Compound; Symmetry; System; Functional; Remark; Result
C14 Laves phase TiFe2; P63/mmc; -2% biaxial strain in the (11-20) plane; PBEsol; doubtful; strain energy Es 11.15 meV/atom
WMoS4; P-6m2; (0001)-plane biaxial strain: +2%; GFN1-xTB (tight binding); -; "strain energy Es 8.922 meV/atom; mean in-plane stress σ∥ (positive = tensile) 3.989 GPa"
HfW3C2; P63/mmc; (0001)-plane biaxial strain: +2%; PET-OMAD-S (machine-learned potential); -; "strain energy Es 9.445 meV/atom; mean in-plane stress σ∥ (positive = tensile) 5.709 GPa"
CsBa2AsBr2; P-6m2; (0001)-plane biaxial strain: +0.75%; PET-OMAD-S+D3(BJ) (machine-learned potential); -; "strain energy Es 0.721 meV/atom; mean in-plane stress σ∥ (positive = tensile) 0.401 GPa"
TiSO5; Pnma; -2% axial strain in the [010] direction; PBEsol; -; "strain energy Es 2.512 meV/atom; uniaxial normal stress (compression negative) -2.689 GPa"
MoCrSi2; P21; (100)-plane biaxial strain: +0.8%; CHGNet 0.3.0 (machine-learned potential); -; "strain energy Es 0.701 meV/atom; mean in-plane stress σ∥ (positive = tensile) 1.027 GPa"
Ge15Si; P3m1; +2.4% biaxial strain in the (0001) plane; PET-OMAD-S (machine-learned potential); -; "strain energy Es 11.16 meV/atom; mean in-plane stress σ∥ (positive = tensile) 3.170 GPa"
ZrPtS4; P2/m; (100)-plane biaxial strain: -1%; PET-MAD-S 1.6+D3(BJ) (machine-learned potential); -; "strain energy Es 1.664 meV/atom; mean in-plane stress σ∥ (positive = tensile) -1.339 GPa"
InGa3N4; Amm2; under biaxial strain of -1.5% in the (010) plane, other dimensions fixed; PET-OMat-S+D3(BJ) (machine-learned potential); -; "strain energy Es 6.798 meV/atom; mean in-plane stress σ∥ (positive = tensile) -6.021 GPa"
zincblende GaBi; F-43m; +1.6% [001] uniaxial strain, lateral dimensions fixed; r2SCAN; -; "strain energy Es 1.590 meV/atom; uniaxial normal stress (compression negative) 0.984 GPa"
SnGeSi2O8; C2; (001)-plane biaxial strain: +1.5%; PBE; -; "strain energy Es 0.883 meV/atom; mean in-plane stress σ∥ (positive = tensile) 0.590 GPa"
FeCo2; P-6m2; (0001)-plane biaxial strain: +1.2%; EAM (force field); -; "strain energy Es 3.007 meV/atom; mean in-plane stress σ∥ (positive = tensile) 3.493 GPa"
Sb2S3; -; sheet, +1% biaxial strain in its plane; PET-OMAD-S+D3(BJ) (machine-learned potential); -; "strain energy Es 1.127 meV/atom; avg. in-plane σ2D (tension > 0) 0.697 N/m"
CdZnTe2; P3m1; (0001)-plane biaxial strain: +0.8%; bond-order (force field); -; "strain energy Es 1.208 meV/atom; mean in-plane stress σ∥ (positive = tensile) 0.734 GPa"
Sr2TiRuO6; P4/mmm; (100)-plane biaxial strain: +1.2%; PET-OMat-S (machine-learned potential); -; "strain energy Es 3.323 meV/atom; mean in-plane stress σ∥ (positive = tensile) 3.528 GPa"
Ga4Al4N5P3; Pm; -2.25% uniaxial strain along [001]; MACE-MPA-0 (machine-learned potential); -; "strain energy Es 3.629 meV/atom; uniaxial normal stress (compression negative) -3.656 GPa"
SnSiO4; Cmmm; (001)-plane biaxial strain: +1%; LDA; -; "strain energy Es 2.593 meV/atom; mean in-plane stress σ∥ (positive = tensile) 4.242 GPa"
alpha-Zr; -; (10-10)-plane biaxial strain: -3%; EAM (force field); -; "strain energy Es 20.34 meV/atom; mean in-plane stress σ∥ (positive = tensile) -4.733 GPa"
K4ZnP2; C2221; under biaxial strain of +4.5% in the (001) plane, other dimensions fixed; PET-OMAD-S+D3(BJ) (machine-learned potential); -; "strain energy Es 17.57 meV/atom; mean in-plane stress σ∥ (positive = tensile) 1.962 GPa"
BAs; P63/mmc; under biaxial strain of +1% in the (0001) plane, other dimensions fixed; GFN1-xTB (tight binding); -; "strain energy Es 5.734 meV/atom; mean in-plane stress σ∥ (positive = tensile) 5.225 GPa"
cubic K2SnCl6; -; +2% [111] uniaxial strain, lateral dimensions fixed; PET-OMat-S (machine-learned potential); -; "strain energy Es 0.723 meV/atom; uniaxial normal stress (compression negative) 0.374 GPa"
TbRhSi3; I4mm; under biaxial strain of +1.5% in the (001) plane, other dimensions fixed; CHGNet 0.3.0 (machine-learned potential); -; "strain energy Es 5.874 meV/atom; mean in-plane stress σ∥ (positive = tensile) 3.512 GPa"
cubic perovskite SrTiO3; -; (110)-plane biaxial strain: +2.4%; MS2; -; "strain energy Es 14.81 meV/atom; mean in-plane stress σ∥ (positive = tensile) 8.372 GPa"
CuIn5S4Se4; Cmm2; -3% axial strain in the [010] direction; PET-OMat-S+D3(BJ) (machine-learned potential); -; "strain energy Es 3.504 meV/atom; uniaxial normal stress (compression negative) -1.510 GPa"
LiVF3; R-3; -4.5% biaxial strain in the (0001) plane, other dimensions held; PBEsol; doubtful; strain energy Es 18.54 meV/atom
CdZnS2; P3m1; (0001)-plane biaxial strain: -1.5%; PET-OMat-S (machine-learned potential); -; "strain energy Es 3.506 meV/atom; mean in-plane stress σ∥ (positive = tensile) -1.643 GPa"
Ga3AlIn2N6; P31m; -1.5% axial strain in the [1-100] direction; PET-OMat-S+D3(BJ) (machine-learned potential); -; "strain energy Es 2.075 meV/atom; uniaxial normal stress (compression negative) -3.582 GPa"
ZrTi6N7; R-3m; +1.5% axial strain in the [1-100] direction; PET-OMAD-S (machine-learned potential); -; "strain energy Es 2.414 meV/atom; uniaxial normal stress (compression negative) 5.199 GPa"
Mg5Cd3S8; P222; +1% axial strain in the [100] direction; PBEsol; -; "strain energy Es 0.188 meV/atom; uniaxial normal stress (compression negative) 0.285 GPa"
FeCo2Ni4Au; Pmm2; (100)-plane biaxial strain: +2%; MACE-MPA-0 (machine-learned potential); -; "strain energy Es 6.298 meV/atom; mean in-plane stress σ∥ (positive = tensile) 3.894 GPa"
HfTiGe2; Pmma; (001)-plane biaxial strain: +1.2%; MACE-MPA-0 (machine-learned potential); doubtful; "strain energy Es 4.115 meV/atom; mean in-plane stress σ∥ (positive = tensile) 2.986 GPa"
Sc5InAlN7; Cm; (001)-plane biaxial strain: -2.4%; PET-OMat-S (machine-learned potential); -; "strain energy Es 18.50 meV/atom; mean in-plane stress σ∥ (positive = tensile) -11.24 GPa"